At the r2SCAN ΔSCF on r2SCAN+rVV10 geometries level, a Cl atom (bonded to 3 W of the surface) of reacted AlMe2Cl (split into C2H6Al (on W) and Cl (on W)) on bare W(110) (coverage 0.88 per nm²) (remark: not checked against measurements; other products may be lower) shows a core-level Cl 2p3/2 binding-energy shift (relative to Cl bonded to Al in gaseous AlMe2Cl, after adding the adsorbate-free surface's work function) of -0.78 eV, an initial-state part of the Cl 2p3/2 shift (relative to Cl bonded to Al in gaseous AlMe2Cl, after adding the adsorbate-free surface's work function) of 2.64 eV and a final-state (screening) part of the Cl 2p3/2 shift (relative to Cl bonded to Al in gaseous AlMe2Cl, after adding the adsorbate-free surface's work function) of -3.42 eV.
According to RPBE ΔSCF on r2SCAN+rVV10 geometries, a Cl atom (bonded to Si and Co of the surface; one of 2 alike) of reacted SOCl2 (split into OS (on Co and Si) and 2 × Cl (on Co and Si)) on (111)-oriented CoSi2 with a bare surface ending in the atomic planes Si, Co, Si (coverage 0.91 per nm²) (remark: not checked against measurements; other products may be lower) has a ΔBE(Cl 2p3/2) vs. Cl bonded to S in SOCl2(g) (adsorbate-free surface work function Φ added) of -2.50 eV.
At the HSE06 ΔSCF on r2SCAN+rVV10 geometries level, a Cl atom (bonded to Al) of intact adsorbed AlCl3 on hydroxyl-covered monoclinic HfO2(-111) with OH densities of 2.3 nm⁻² (terminal) and 2.3 nm⁻² (bridging) (coverage 0.76 per nm²) (remark: not checked against measurements) shows a Cl 2p3/2 binding energy minus that of Cl bonded to Al in gaseous AlCl3 of -3.51 eV.
At the HSE06 ΔSCF on r2SCAN+rVV10 geometries level, a Cl atom (in Cl3HHfLaO2; bonded to Hf and La) of the adsorbed product of the step La-O-H* + HfCl4 → La-O-HfCl3* + HCl (earlier: LaCp3 binds at O-H and loses Cp as CpH, then H2O replaces the grafted group's Cp with OH, releasing CpH (twice)) on hydroxylated α-cristobalite SiO2(101) (single silanols, 4.9 OH/nm²) (coverage 0.61 per nm²) (remark: not checked against measurements; the product may have lower forms) shows a Cl 2p3/2 binding energy minus that of Cl bonded to Hf in gaseous HfCl4 of -1.27 eV.
According to HSE06 ΔSCF on r2SCAN+rVV10 geometries, a Cl atom (bonded to Al of the surface; Cl-surface Al 2.12 Å) of reacted SiH2Cl2 (split into SiH2 (on O) and 2 × Cl (on Al)) on pristine α-Al2O3(0001) (coverage 0.73 per nm²) (remark: not checked against measurements; other products may be lower) has a Cl 2p3/2 binding energy minus that of Cl bonded to Si in gaseous SiH2Cl2 of -3.07 eV.
According to r2SCAN ΔSCF on r2SCAN+rVV10 geometries, a Cl atom (bonded to 3 Cu of the surface) of the adsorbed product of the step HfCl4 → HfCl3* + Cl* on adsorbate-free Cu (111) facet (coverage 1.14 per nm²) (remark: not checked against measurements; the product may have lower forms) has a ΔBE(Cl 2p3/2) vs. Cl bonded to Hf in HfCl4(g) (adsorbate-free surface work function Φ added) of -2.97 eV, an initial-state contribution to the Cl 2p3/2 core-level shift relative to Cl bonded to Hf in gas-phase HfCl4, with the work function of the adsorbate-free surface added of 0.00 eV and a final-state term of ΔBE(Cl 2p3/2) vs. Cl bonded to Hf in gas-phase HfCl4, after adding the work function Φ of the adsorbate-free surface of -2.97 eV.
According to PBEsol ΔSCF on r2SCAN+rVV10 geometries, a Cl atom (bonded to Ir of the surface) of reacted SiMe3Cl (split into C3H9Si (on O) and Cl (on Ir)) on Ir(111) with a quarter monolayer of O adsorbed at fcc hollows in a (2×2) pattern (coverage 0.98 per nm²) (remark: not checked against measurements; other products may be lower) has a core-level Cl 2p3/2 binding-energy shift (relative to Cl bonded to Si in gaseous SiMe3Cl, after adding the adsorbate-free surface's work function) of -2.37 eV.
According to RPBE ΔSCF on r2SCAN+rVV10 geometries, a Cl atom (in Cl3W; bonded to W; one of 2 alike) of reacted WCl5 (split into Cl3W (on Al and Ru) and 2 × Cl (on Al and Ru)) on clean RuAl(110) slab (coverage 1.00 per nm²) (remark: not checked against measurements; other products may be lower) has a ΔBE(Cl 2p3/2) vs. Cl bonded to H in HCl(g) (adsorbate-free surface work function Φ added) of -4.02 eV.